Simulation summary

| compound | space group | case | method | work function φ [eV] |
|---|---|---|---|---|
| LiMg6 | P6_3/m, No. 176 | (21-31) surface plane | r2SCAN meta-GGA | 3.8 |
| Hf2TiN | Immm | (103) surface | r2SCAN meta-GGA | 3.7 |
| Sc2AgTl | Fm-3m, No. 225 | (110) surface plane | r²SCAN+rVV10 | 4.0 |
| DyFe2B2 | I4/mmm, No. 139 | (105) surface plane | r2SCAN meta-GGA | 3.1 |